| crystal | symmetry | case | method | ω_p,intra [eV] |
|---|---|---|---|---|
| BaCdSnAs | P4/nmm | wavelength: 1550, thickness: 10 | r2SCAN, from the optical spectrum | 4.28 |
| BaMg2In2 | I4/mmm | - | r2SCAN, from the optical spectrum | 4.59 |
| Pt3CuAl8 | R-3m | wavelength: 532, thickness: 10 | r2SCAN, from the optical spectrum | 7.33 |
| Na5LiSn2 | I-42d | - | r2SCAN, from the optical spectrum | 2.96 |